Simulation summary

[LAK ΔSCF on r2SCAN geometries] amorphous In-Zn oxide (In:Zn = 2:1), In atom (neighbours O at 2.05, 2.08, 2.16, 2.17 and 2.28 Å; nearest metal Zn at 3.07 Å; 2.37 Å from the defect) at interstitial H (charge +1; as a hydroxyl; nearest metals In at 2.4 Å, In at 2.7 Å, In at 2.8 Å, In at 2.9 Å and In at 3.3 Å) (remark: not checked against measurements; a learned potential made the glass; without the cell's charged background, about 0.2 eV higher per unit of positive charge): core-level In 3d binding-energy shift (relative to its element's mean in the defect-free film) = 0.18 eV
[DD-PBE0 on HSE06 geometries] wurtzite AlN (P63mc), As on N's site, charge +3, spin 1/2, about C1 symmetry, nucleus: Al with 4 N at 1.86 to 1.91 Å, 4.96 Å from the atom with the most spin: quadrupole coupling eQVzz/h of ²⁷Al = -4.10 MHz, net spin on the atom (in its Voronoi cell) = 0.007 electrons
[LAK] AgPd5P (P4/mmm), r2SCAN-optimized geometry: product ρλ of resistivity and mean free path (constant mean free path, along a) = 14.1 ×10⁻¹⁶ Ω m², product ρλ of resistivity and mean free path (constant mean free path, along c) = 12.6 ×10⁻¹⁶ Ω m², product ρλ of resistivity and mean free path (constant mean free path, from the conductivity's mean over directions) = 13.6 ×10⁻¹⁶ Ω m²
[HSE06 on r2SCAN+rVV10 geometries] rocksalt SrO/BaO (001) superlattice, alternating layers 2 and 2 cation planes thick, mechanically free (remark: not checked against measurements): energy relative to 0.5 rock-salt SrO + 0.5 rock-salt BaO = 54.5 meV per formula unit
[rev-vdW-DF2 on r2SCAN+rVV10 geometries] one Sn atom on free-standing pristine monolayer 1H-WS2 (remark: the same calculation in r2SCAN+rVV10 missed its lab check): binding energy (at its deepest site, against the free atom, positive if bound) = 1.03 eV, energy relative to the free atom (at the transition state for passing through) = 6.22 eV
[binary-encounter-Bethe (BEB) theory on Hartree-Fock orbitals with an ωB97M-V threshold] gaseous MoCl(OEt), name: chloro(ethoxo)molybdenum (remark: not checked against measurements; Hartree-Fock's electronic state may differ from DFT's): electron-impact ionization rate coefficient (Maxwellian electrons, kT = 2 eV) = 4.5e-16 m³/s, electron-impact ionization rate coefficient (Maxwellian electrons, kT = 3 eV) = 3.2e-15 m³/s, electron-impact ionization rate coefficient (Maxwellian electrons, kT = 5 eV) = 2e-14 m³/s, electron-impact ionization rate coefficient (Maxwellian electrons, kT = 10 eV) = 1e-13 m³/s
[transition-state theory on optB88-vdW//r2SCAN+rVV10] bare Ru(0001) slab, reaction Ru(tmm)(CO)3 → C7H5O3Ru* + H* (by C-H scission; Ru(tmm)(CO)3 = tricarbonyl(trimethylenemethane)ruthenium) at a full inhibitor layer of C6H6 (bound by C6H6 → C6H6*; 2.5 per nm²), 1.57 nm² supercell, gas pressure 10 Pa (remark: not checked against measurements; an inhibitor lifts off the surface, over an unknown barrier; from a constrained structure, not a true saddle; includes a rearrangement of the surface; the inhibitors move aside, over an unknown barrier; the top may be a constrained point on the way into the layer; with estimated vibrations): Arrhenius activation energy of the reaction from the adsorbed state (250 °C) = 0.91 eV, log10 of the rate constant of the reaction from the adsorbed state in s⁻¹ (250 °C) = 3.3, log10 of the reverse rate constant in s⁻¹ (250 °C) = -10.3, log10 of the reaction probability per collision (250 °C) = -9.4
[PBEsol ΔSCF on r2SCAN geometries] wurtzite GaN (P63mc), interstitial H next to interstitial H, charge 0, atom: N with 4 Ga at 1.94 to 1.98 Å, 2.2 Å from the defect (remark: such values missed their lab check): core-level N 1s binding-energy shift (relative to the perfect crystal) = -0.09 eV
[RPBE//rev-vdW-DF2] CH2CH* dissociation into CH2* and CH* on Mo(110) (remark: the barrier may be far too high, as the path may not begin at the reactant's lowest pose; only an estimate, as no saddle converged): activation barrier from the adsorbed reactant = 0.95 eV
[RPBE//rev-vdW-DF2] conversion of adsorbed cyclo[CCHCHCHCH] to adsorbed CHCHCHCCH on HfN(100) terminated by both Hf and N (remark: not checked against measurements; the program warned about an electronic state): reaction energy (each species adsorbed separately) = 0.91 eV
[RPBE//r2SCAN+rVV10] amorphous SiO2 surface with 4.1 OH nm⁻², etch step (*O)SiF3 + HCl(g) → *OH + SiClF3(g) (HCl breaking the last Si-O back bond; once the site has reacted with 1 HF), four-coordinate silicon site, initial bond distances 1.56, 1.57 and 1.57 Å to fluorine and 1.59 Å to oxygen, 1.45 nm² cell (remark: not checked against measurements; one patch of a glass that a learned potential made; one site of one small amorphous model; the surface is metastable, as it has a lower form): adsorption energy before reaction (negative if bound) = 0.01 eV, reaction energy (from the separated reactants to the separated products) = -0.04 eV, reaction energy (from the separated reactants to the separated products, at the best site found) = -0.08 eV, reaction energy (from the separated reactants to the adsorbed products, before desorption) = 0.28 eV, desorption energy of the gaseous product = -0.31 eV
[rev-vdW-DF2//r2SCAN+rVV10] bare NiO(100), reaction Ni* + Hacac(g) → Ni(acac)* + H* (on O) at a top Ni atom (originally bonded to 5 O), 1.38 nm² cell (remark: not checked against measurements): reaction energy of the ligand's uptake = -0.98 eV
[harmonic transition-state theory on rev-vdW-DF2] BHF* → BH* + F* on W(110) (remark: this method missed its lab check on barriers): log10 of the forward rate constant in s⁻¹ (200 °C) = 1.0, log10 of the forward rate constant in s⁻¹ (300 °C) = 2.9, log10 of the forward rate constant in s⁻¹ (400 °C) = 4.3, log10 of the backward rate constant in s⁻¹ (300 °C, per site at unit coverages) = 3.9
[RPBE on rescaled r2SCAN geometries] rhodium aluminide (Pm-3m), freestanding [110]-oriented nanowire, 0.8 nm in diameter,, 16 atoms per unit cell, composition Al8Rh8 (remark: this method missed its lab check on elements' work functions): work function = 4.15 eV
[ωB97M-V//ωB97X-D3(BJ)] gaseous SiMe2(OtBu), name: (tert-butoxo)dimethylsilicon (remark: not checked against measurements): vertical ionization energy = 6.86 eV, adiabatic ionization energy = 5.59 eV, vertical electron affinity = 0.37 eV, adiabatic electron affinity = 1.05 eV, anion vertical detachment energy = 1.60 eV
[r2SCAN ΔSCF on r2SCAN+rVV10 geometries] bare (100) face of TiN, C atom (in C3H5O2; bonded to 2 O and C) of reacted EtCOOH (split into C3H5O2 (on Ti) and H (on Ti)), θ = 0.86 nm⁻² (remark: its lab check passed, but had no case like this; other products may be lower): core-level C 1s binding energy (from the Fermi level, calibrated to one measured line) = 287.60 eV
[ωB97M-V//PBE0-D3(BJ)] gas-phase reaction Sc(iPr-amd)3 → Sc(iPr-amd)2 + iPr-amd, iPr-amd: N,N'-diisopropylacetamidinato (remark: not checked against measurements): bond dissociation enthalpy at 298 K = 481.0 kJ/mol, Gibbs energy of reaction at 298 K and 1 bar = 408 kJ/mol, Gibbs energy of reaction at 500 K and 1 bar = 357 kJ/mol, Gibbs energy of reaction at 700 K and 1 bar = 306 kJ/mol
[DFT (r2SCAN)] amorphous In-Ga-Zn-O (In:Ga:Zn = 2:1:1), O atom (bonded to 2 In, 1 Ga and 1 Zn; 2.33 Å from the defect) at interstitial H (charge -1; as H on metal; nearest metals Zn at 1.5 Å, Ga at 2.1 Å, In at 2.6 Å, In at 3.2 Å and Ga at 3.5 Å) (remark: not checked against measurements; a learned potential made the glass; usually not the lowest form at this charge; without the cell's charged background, about 0.2 eV higher per unit of positive charge; with the core hole its sign may differ): initial-state O 1s binding-energy shift (relative to its element's mean in the defect-free film) = 0.21 eV, initial-state O 1s binding-energy shift (relative to the same atom without the defect) = -0.15 eV
[DFT (r2SCAN)] cobalt disilicide (Fm-3m), fluorite structure, (111)[-1-12] shear, other stress components relaxed (remark: not checked against measurements; approximate; only a few wavevectors were tested): true stress at the first instability (by a soft phonon) = 5.18 GPa, engineering shear strain at the first instability = 10.6 %
[rev-vdW-DF2] cyclo[C(CH2CH3)(SiH3)CHCHCHCH] on Si-terminated IrSi(011) (axes b < a < c) (remark: this method missed its lab check): adsorption energy (negative if bound) = -1.76 eV, formation energy (against CH4(g), SiH4(g) and H2(g)) = 5.46 eV
[HSE06 on r2SCAN geometries] amorphous InGaZnO4 (cooled at 3 K/ps), O atom (bonded to 1 In and 2 Ga; 2.98 Å from the defect) at an O vacancy (charge +2; the missing O was bonded to 1 In, 1 Ga and 2 Zn; nearest metals Zn at 2.1 Å, In at 2.2 Å, Zn at 2.3 Å, Ga at 2.6 Å and Ga at 3.6 Å) (remark: such values missed their lab check; a learned potential made the glass; includes a lasting rearrangement of the glass): quadrupole coupling C_Q of ¹⁷O = 6.13 MHz
[DFT (r2SCAN)] zinc blende gallium monoarsenide, As_Ga–O_As, lowest-energy configuration for each charge state: relaxation volume (charge -1, Fermi level at the valence band top) = -13.7 Å³, relaxation volume (charge -1, Fermi level at the conduction band bottom) = -31.5 Å³, slope of the formation energy with tensile biaxial strain in the (001) plane (charge -1, Fermi level at the valence band top, minimum over orientations) = 15 meV/%, slope of the formation energy with tensile biaxial strain in the (001) plane (charge -1, Fermi level at the valence band top, maximum over orientations) = 184 meV/%, slope of the formation energy with tensile strain under uniaxial stress along [110] (charge -1, Fermi level at the valence band top, minimum over orientations) = -18 meV/%, slope of the formation energy with tensile strain under uniaxial stress along [110] (charge -1, Fermi level at the valence band top, maximum over orientations) = 141 meV/%
[rev-vdW-DF2 with HSE06 band edges] monoclinic diarsenic triselenide, Ge_Se, 2-fold As-coordinated 4e site, d_avg = 2.43 Å, each μ fixed at its elemental-phase value (remark: not checked against measurements): formation energy with Fermi level in mid gap = 1.36 eV, most stable charge with Fermi level in mid gap = 0.00 e
[DFT (LDA)] AlN (wurtzite), Mg content 16.7% and Ta content 8.33% of cation sites, (0001) film, equibiaxial strain -3%, one SQS realization, cell contents Al36Mg8Ta4N48 (remark: the same calculation in r2SCAN+rVV10 missed its lab check): electromechanical coupling kt² = 4.8 %